{"formula": "ordered Mg0.5Zn0.5Te", "sg": "Pmn2_1, No. 31", "xc": "HSE06", "theoretical Eg^dir [eV]": 2.70, "theoretical electronic band gap Eg with SOC included [eV]": 2.42, "theoretical direct band gap with SOC [eV]": 2.42}
{"formula": "Hf2Zr7Rh2", "sg": "C2/m", "xc": "r²SCAN", "density of states at the Fermi level [per eV per atom]": 1.20}